[MS0] Nb3Mo3Ni2 (P4mm): DOS within ~0.2 eV of E_F = 0.906 states/eV per atom
[PET-OMat-S (machine-learned potential)] Hf3TiO8 (R-3m): volume = 10.5 Å³/atom
[r²SCAN] Sr2HfSbO6 (P2_1/c): reflectance R at λ = 589 nm = 9.020 %, n at 589 nm = 1.858, extinction coefficient at 589 nm = 0.020, n at 193 nm = 2.932, extinction coefficient at 193 nm = 0.566
[r²SCAN] TiVRh (P2/c), +3% biaxial strain parallel to (001): DOS within ~0.4 eV of E_F = 1.018 states/eV per atom, E_strain = 20.78 meV per atom, ⟨σ_∥⟩ (tension positive) = 7.529 GPa